DFT results

compound & space group & system & theory & remark & depth of the highest filled level below the vacuum level [eV] \\
\hline
ZrO$_2$ & #137 & (101) surface, tetragonal structure, 17.8 Å slab, cut between atomic planes 1.17 Å apart, with O outermost on both sides, reconstructed in a cell of 3.60 × 12.70 Å & DFT (r2SCAN) & may be a surface state & 7.26 \\